cubic Cs2SiF6 (Fm-3m) / HSE06 / calculated E_g (direct) 9.33 eV
orthorhombic ZnZr2N (Cmcm) / the RPA on the bulk modulus (on r2SCAN's orbitals) / RPA bulk modulus 149 GPa